Computed values

1. In$_7$P$_4$Sb$_3$ in P1, neutral Sb-on-P antisite defect (site 4 of 4), supercell of 28 atoms: r²SCAN mean outward displacement of first-shell atoms from the defect site 0.188 Å, maximum change in position of a host atom 0.206 Å
2. ordered Si$_{0.5}$Ge$_{0.25}$Sn$_{0.25}$ in Ama2, (100)-oriented surface, 8.0 Å film with H-terminated surfaces: sX-LDA ionisation energy 4.87 eV
3. NbMn$_4$In in F$\bar{4}$3m, neutral vacant In site, 24-atom simulation cell, with respect to the elemental phases: PBEsol formation enthalpy 3.04 eV
4. Ca2LaTaO6 in C2/m, (010) surface, 11.7 Å film: HSE06 γ$_{surf}$ 0.92 J m⁻²
5. Te$_4$O$_9$ in R$\bar{3}$, Bi incorporated on the Te sublattice (6-fold site), 1/8 substitution: LDA (remark: doubtful) total spin moment per cell 0.301 μ_B, maximum spin magnetic moment on a single atom 0.014 μ_B
6. ordered Sn$_{0.25}$Ge$_{0.75}$Se$_2$ in C2: HSE06 calculated largest eigenvalue gap in the neighborhood of the Fermi level 2.539 eV, calculated ε(lowest unoccupied) − ε(highest occupied) 2.539 eV
7. La$_2$Ni$_2$Ga in P4/mbm: vdW-DF-C09 near-Fermi-level density of states (DOS, window half-width ≈ 0.4 eV) 0.736 states/eV per atom
8. InB3P2As2 in Amm2: r²SCAN+D4 formation energy from the elements 0.11 eV per atom
9. hexagonal perovskite Ba$_5$Nb$_4$O$_{15}$, Te incorporated on the Nb sublattice (6-fold site), 1/4 substitution: r²SCAN total spin moment per cell 1 μ_B, maximum spin magnetic moment on a single atom 0.166 μ_B
10. andalusite (Al$_2$SiO$_5$), In incorporated on the Al sublattice (6-fold site), 1/8 substitution: HISS calculated largest eigenvalue gap in the neighborhood of the Fermi level 7.359 eV, calculated ε(lowest unoccupied) − ε(highest occupied) 7.359 eV [experiment: undoped Al2SiO5 (andalusite, Pnnm): band gap 9.2 eV (300 K, normal-incidence specular reflectance)]
11. Au$_4$Ag$_2$LiCd$_2$ in Cm: r²SCAN calculated E$_{gap}$ 0.00 eV
12. double perovskite Ba$_2$LuIrO$_6$: vdW-DF-C09 near-Fermi-level density of states (DOS, window half-width ≈ 0.4 eV) 0.528 states/eV per atom, spin polarisation in the vicinity of the Fermi level -10.34 %, maximum spin magnetic moment on a single atom 0.611 μ_B
13. CrRh$_2$ in P6$_3$/mmc, (0001)-oriented surface, film 19.1 angstroms in thickness: HSE06 work function Φ 4.40 eV
14. Co$_4$PdNi$_2$ in Cm: r²SCAN near-Fermi-level density of states (DOS, window half-width ≈ 0.4 eV) 0.993 states/eV per atom, spin polarisation in the vicinity of the Fermi level -71.18 %, maximum spin magnetic moment on a single atom 1.998 μ_B
15. magnesium dicarbide in P4$_2$/mnm, Re incorporated on the Mg sublattice, 1/16 substitution: HSE06 cell parameter a 3.916 Å, c-axis length 4.872 Å, average distance from the impurity site to the 2 nearest atoms 2.087 Å, relative variation of the volume per atom -2.150 %
16. HfZr$_3$C$_2$S$_2$ in P3m1, Se incorporated on the S sublattice (next to 3 Hf and 3 Zr), 1/8 substitution: PBEsol substitutional energy 0.83 eV